With rVV10, we obtain for trigonal Hf1 Pt2 Se3 Te3 (space group P3m1) a ΔHf of -0.47 eV atom⁻¹.

Calculations on Nb2AuC (space group P63/mmc) with HSE06 yield a ΔHf of -0.51 eV atom⁻¹.

With LDA, we obtain for monoclinic As3 Hf1 Hg1 La1 (space group P2_1/m) (remark: doubtful: it includes the strain energy of another functional's geometry) a ΔHf of -0.81 eV atom⁻¹.

With PBEsol, we obtain for rhombohedral Al4 As1 In1 Sb4 (space group R3m) a ΔHf of -0.13 eV atom⁻¹.

Calculations on tetragonal Ga1 Na1 Te2 (space group I4/mcm) with BEEF-vdW yield a ΔHf of -0.60 eV atom⁻¹.

Calculations on Ag2ScBO4 (space group I-4) with SevenNet-0 (machine-learned potential) yield a ΔHf of -1.81 eV atom⁻¹.

With SevenNet-0 (machine-learned potential), we obtain for CaInAsO (space group P63mc) a ΔHf of -1.41 eV atom⁻¹.

Calculations on tetragonal As3 In4 P1 (space group P-4m2) with r2SCAN yield a ΔHf of -0.38 eV atom⁻¹.

With PBEsol, we obtain for orthorhombic Bi2 Ca4 O2 Sr1 (space group Pmm2) a ΔHf of -1.81 eV atom⁻¹.

Calculations on MgCd3Se3Te (space group P3m1) with HSE06 yield a ΔHf of -0.87 eV atom⁻¹.

Calculations on orthorhombic Pb1 Sn3 Te4 (space group Cmmm) with r2SCAN yield a ΔHf of -0.32 eV atom⁻¹.

Calculations on Sr2TiAlO6 (space group Fm-3m) with OFR2 yield a ΔHf of -3.03 eV atom⁻¹.

With SCAN, we obtain for tetragonal Ag1 Cl7 Cs2 (space group I4/mmm) (remark: doubtful: it includes the strain energy of another functional's geometry) a ΔHf of -1.18 eV atom⁻¹.

Calculations on tetragonal Nb2 Pt1 (space group I4/mcm) with SevenNet-0 (machine-learned potential) yield a ΔHf of -0.39 eV atom⁻¹.

Calculations on orthorhombic Ag2 Hg1 Se2 Si1 Te2 (space group Fmm2) with HSE06 (remark: doubtful: it includes the strain energy of another functional's geometry) yield a ΔHf of -0.27 eV atom⁻¹.

With HSE06+D3(BJ), we obtain for trigonal S1 Se1 Sn1 (space group P-3m1) a ΔHf of -0.52 eV atom⁻¹.

With PET-OMat-S (machine-learned potential), we obtain for Ba2Ru2RhAuB4 (space group C222) a ΔHf of -0.24 eV atom⁻¹.

With PET-OMat-S (machine-learned potential), we obtain for ZrNbMo2N4 (space group Pmm2) a ΔHf of -0.85 eV atom⁻¹.

With LDA, we obtain for orthorhombic C6 Ta5 W1 (space group C222) (remark: doubtful: it includes the strain energy of another functional's geometry) a ΔHf of 0.08 eV atom⁻¹.

Calculations on rhombohedral Fe1 Ga1 La2 O6 (space group R-3) with r2SCAN (remark: not the ground state) yield a ΔHf of -2.86 eV atom⁻¹.

With PBEsol, we obtain for tetragonal Co2 Ga1 Li1 Se4 (space group I-42m) a ΔHf of -0.40 eV atom⁻¹.

Calculations on triclinic Bi1 Ir1 O6 Sr2 (space group P-1) with LDA (remark: not the ground state; doubtful: it includes the strain energy of another functional's geometry) yield a ΔHf of -2.22 eV atom⁻¹.

Calculations on TaMoAu2 (space group Pmmm) with MACE-MPA-0 (machine-learned potential) yield a ΔHf of 0.11 eV atom⁻¹.

With r²SCAN+rVV10, we obtain for fluorite-type Al2Cu (remark: doubtful: it includes the strain energy of another functional's geometry) a ΔHf of -0.19 eV atom⁻¹. In the lab, Al2Cu (θ, I4/mcm) shows a formation enthalpy of -40.2 kJ/mol, or -0.139 eV/atom.